{"formula": "(110) zinc-blende ZnSe surface", "case": "6.0-Å-thick slab", "lab value": "bulk ZnSe (F-43m): band gap = 2.58 eV (298 K)", "xc": "HSE06@PBE", "calculated band-gap energy [eV]": 2.92}
{"formula": "HfS3", "sg": "P21/m", "case": "sheet, 1 layer", "lab value": "bulk HfS3 (ZrSe3 type, P21/m): optical gap = 1.95 eV (diffuse reflectance spectroscopy)", "xc": "GLLB-SC", "calculated band-gap energy [eV]": 2.04}
{"formula": "(11-20) Zn2CaP2 surface", "sg": "P-3m1, No. 164", "case": "8.0-Å-thick slab", "xc": "WC", "calculated band-gap energy [eV]": 1.28}
{"formula": "Ge2SiN4", "sg": "Pm, No. 6", "xc": "PBE0", "calculated band-gap energy [eV]": 5.21}
{"formula": "TaWTe2S2", "case": "sheet", "xc": "LDA+SOC", "calculated band-gap energy [eV]": 0.00}
{"formula": "geikielite (MgTiO3)", "sg": "R-3", "case": "(0001) surface, 4.6 Å film", "lab value": "bulk MgTiO3 (geikielite, R-3): band gap = 3.7 eV", "xc": "r²SCAN+rVV10", "calculated band-gap energy [eV]": 3.93}
{"formula": "(001) TiHfO4 surface", "sg": "P2/c, No. 13", "case": "7.7-Å-thick slab", "lab value": "TiHfO4 (orthorhombic, Pbcn): optical gap = 3.42 eV (film, as deposited, indirect allowed transition, XPS Hf:Ti 0.48:0.52, optical absorption)", "xc": "HSE06", "calculated band-gap energy [eV]": 3.79}
{"formula": "AlSb", "sg": "F-43m", "lab value": "band gap = 1.6 eV (300 K)", "xc": "revPBE+D3(BJ)", "calculated band-gap energy [eV]": 1.25}